Calculated properties

Crystal & System & Theory & Remark & Magnitude of the defect energy difference between the two domains [eV] \\
\hline
N on the O sublattice at the 180° domain boundary on (010) in polar orthorhombic Hf$_{0.5}$Zr$_{0.5}$O$_2$ (Pca2_1, No. 29) & with the tetragonal pattern kept and the polar layers in register, cations ordered in planes that alternate along c, at -2% biaxial strain across the polar axis, charge -1, defect at (0.25, 0.75, 0.25) of the non-polar parent's cell, 3-fold O site, one defect per 53 Å² of wall & LDA on r2SCAN+rVV10 geometries & not checked against measurements; uncorrected for its images' field, which can attract the wall & 0.041 \\
substitutional Si on the Hf site with a paired O vacancy at the 180° domain boundary on the (100) plane in polar Pca2₁ HfO$_2$ & DW with inverted tetragonal pattern and registered polar layers, defect charge 0, at (0, 0, 0) and (0.25, -0.25, 0.25) in non-polar parent-cell coordinates, 3c-O site, wall area per defect 51 Å² & LDA on r2SCAN+rVV10 geometries & not checked against measurements; the defect partly reverses its neighbours & 0.023 \\